At the MVS level, VHf₃N (space group Pm3̄m) shows a density of states N(E) averaged over approximately E_F ± 0.2 eV of 0.550 states/eV per atom.